DFT results

Compound, Space group, Functional, Remark, Highest zone-center phonon [cm-1]
Hf3N, P6322, vdW-DF-C09, without LO-TO splitting, 523
AgYSSe, R-3m, MACE-MPA-0 (machine-learned potential), without LO-TO splitting, 273
Hf4C2SbTe, P-6m2, PBEsol, without LO-TO splitting, 565
PbNi3, Pm-3m, PBEsol, without LO-TO splitting, 233